1. ScMgZn2 in Fm-3m, no. 225: r2SCAN meta-GGA relative increase in electrical resistivity with temperature at 300 K 0.36 % per K, electrical resistivity at 77 K 1.6 μΩ-cm, 300 K resistivity of a 8 nm line along the most conductive of the three axes 19 μΩ-cm, 300 K current-weighted mean free path of conduction electrons 13 nm, Drude relaxation time at 300 K 16 fs, κ_e (Wiedemann–Franz, 300 K) 75 W/mK
2. Dy3CuGeS7 in P63, no. 173: r2SCAN meta-GGA average second-order on-site IFC of Dy atoms 115 N/m, average second-order on-site IFC of Cu atoms 111 N/m, average second-order on-site IFC of Ge atoms 273 N/m, average second-order on-site IFC of S atoms 136 N/m